Calculated properties

formula & system & method & remark & result \\
\hline
a 6-atom Ni cluster on β-Si3N4(10-10) with 4.5 NH2 and 4.5 NH per nm² & lowest form found, unreacted with the surface & rev-vdW-DF2 & the same calculation in r2SCAN+rVV10 missed its lab check; may include a change of the surface itself; an atom lies within the surface & energy released per atom when isolated adatoms aggregate into the cluster (positive if exothermic) 1.15 eV \\
OH-terminated α-cristobalite SiO₂(101) with 4.9 single Si-OH groups per nm² & band of the Hf-O stretch of OH bonded to Hf (mixed with the bend of OH bonded to Hf; the 2nd highest in wavenumber of 3 such; one mode per cell) at the reacting site before the step Hf-O-H* + TiCl4 → Hf-O-TiCl3* + HCl (earlier: HfCl4 binds at O-H and loses Cl as HCl, then H2O replaces the grafted group's Cl with OH, releasing HCl (three times)), 1.6 nm² supercell & r²SCAN+rVV10 & such values missed their lab check in r2SCAN+rVV10; less sure, as it couples to atoms that were held & harmonic frequency 616 cm^-1 \\